crystal  symmetry  theory  result  experiment
Fe$_2$HfAl  #225  r2SCAN  largest atomic moment 2.22 μB; magnetisation 0.00 T; size of the spin polarisation at Fermi level 0.0 %; lead of parallel spins over the best other order -63 meV per magnetic atom  -
TlMnRhSe3  R3m  r2SCAN  largest atomic moment 4.15 μB; magnetisation 0.00 T; lead of parallel spins over the best other order -124 meV per magnetic atom  -
LaCrSe$_3$  #63  r2SCAN  largest atomic moment 2.94 μB; magnetisation 0.30 T; lead of parallel spins over the best other order 2.7 meV per magnetic atom  -
pyrophanite (MnTiO$_3$)  #148  r2SCAN  largest atomic moment 4.05 μB; magnetisation 0.00 T; lead of parallel spins over the best other order -46 meV per magnetic atom  ordered moment 4.55 μB (trigonal, for Mn, 4.2 K)
LiMnFeO$_3$  #20  r2SCAN  largest atomic moment 3.80 μB; magnetisation 0.00 T; lead of parallel spins over the best other order -384 meV per magnetic atom  -
Mn$_4$AsCl$_5$  #2  r2SCAN+U+rVV10  largest atomic moment 4.35 μB; lead of parallel spins over the best other order -88 meV per magnetic atom  -
Cu$_2$FeCrS$_4$  #82  r2SCAN  largest atomic moment 3.36 μB; magnetisation 0.16 T; size of the spin polarisation at Fermi level 100 %; lead of parallel spins over the best other order -134 meV per magnetic atom  -
Mn$_5$Fe$_2$S$_8$  #6  r2SCAN  largest atomic moment 4.18 μB; magnetisation 0.54 T; lead of parallel spins over the best other order -335 meV per magnetic atom  -
Mn$_3$Co$_4$SiC  #47  r2SCAN  largest atomic moment 3.02 μB; magnetisation 1.56 T; size of the spin polarisation at Fermi level 48 %; lead of parallel spins over the best other order 79 meV per magnetic atom  -
CrTiN$_2$  #166  r2SCAN  largest atomic moment 2.23 μB; magnetisation 0.65 T; size of the spin polarisation at Fermi level 81 %; lead of parallel spins over the best other order 132 meV per magnetic atom  -
Sr$_2$Cu$_2$PdO$_4$Cl$_2$  #139  r2SCAN+rVV10  largest atomic moment 0.53 μB; magnetisation 0.00 T; lead of parallel spins over the best other order -98 meV per magnetic atom  -
GeNbO$_4$  #88  r2SCAN+rVV10  largest atomic moment 0.53 μB; magnetisation 0.00 T; lead of parallel spins over the best other order -1 meV per magnetic atom  -